Simulation summary

1. trigonal ordered Ba$_{0.5}$Sr$_{0.5}$ZnSn (P$\bar{3}$m1): HSE12 (remark: doubtful: the k-mesh, or the interpolation on it, may be too coarse) electronic DOS in a window of about ±0.2 eV centered on the Fermi energy 0.114 states/eV per atom
2. monoclinic Co$_3$NiRu$_2$Ta$_2$ (C2/m): r²SCAN electronic DOS in a window of about ±0.2 eV centered on the Fermi energy 0.849 states/eV per atom
3. tetragonal CuSrAsF (P4/nmm), [100]–[001] shear strain: +2.25%: GGA-PBEsol electronic DOS in a window of about ±0.2 eV centered on the Fermi energy 0.364 states/eV per atom, strain energy 1.149 meV per atom, stress in shear 0.936 GPa
4. rock salt gallium(II) telluride, uniaxial strain ε = -1% along [111]: LDA electronic DOS in a window of about ±0.2 eV centered on the Fermi energy 0.378 states/eV per atom, avg. Fermi velocity v$_F$ 12.02 10⁵ m/s, strain energy 0.365 meV per atom, longitudinal stress in uniaxial tension (+) or compression (−) -0.513 GPa
5. tetragonal Ni$_2$SrSi$_2$ (I4/mmm), (001)-plane biaxial strain: -3.6%: MS0 electronic DOS in a window of about ±0.2 eV centered on the Fermi energy 0.560 states/eV per atom, strain energy 22.49 meV per atom, average in-plane stress (tensile positive) -5.968 GPa
6. cubic RhIrY$_2$ (Fm$\bar{3}$m): LDA electronic DOS in a window of about ±0.2 eV centered on the Fermi energy 0.437 states/eV per atom, avg. Fermi velocity v$_F$ 4.591 10⁵ m/s
7. rhombohedral V$_2$MoC$_2$ (R$\bar{3}$m): HSE electronic DOS in a window of about ±0.2 eV centered on the Fermi energy 0.533 states/eV per atom
8. tetragonal ordered Hf$_{0.5}$Zr$_{0.5}$NbSi (I4mm): SCAN electronic DOS in a window of about ±0.2 eV centered on the Fermi energy 0.466 states/eV per atom
9. orthorhombic MoCr$_3$W$_2$ (Amm2): HSEsol electronic DOS in a window of about ±0.2 eV centered on the Fermi energy 0.427 states/eV per atom
10. Au2HgSnS3Te (Cm): vdW-DF3-opt2 electronic DOS in a window of about ±0.2 eV centered on the Fermi energy 0.122 states/eV per atom
11. tetragonal AgCd$_2$Fe (P4/mmm), (001)-plane biaxial strain: +2%: LDA electronic DOS in a window of about ±0.2 eV centered on the Fermi energy 0.605 states/eV per atom, avg. Fermi velocity v$_F$ 4.912 10⁵ m/s, spin polarization near the Fermi level -43.99 %, largest local spin magnetic moment μ$_{spin}$ 2.428 μ_B
12. tetragonal CuW$_5$ (P4/mmm): r²SCAN electronic DOS in a window of about ±0.2 eV centered on the Fermi energy 0.533 states/eV per atom, ħω_p (directional average) 4.182 eV, basal-plane Drude plasma energy ħω_p 3.968 eV, unscreened plasma frequency along c 4.580 eV, ⟨ρλ⟩ (orientational average) 13.45 10⁻¹⁶ Ω m², basal-plane resistivity scaling figure of merit (ρ$_{0λ}$) 15.18 10⁻¹⁶ Ω m²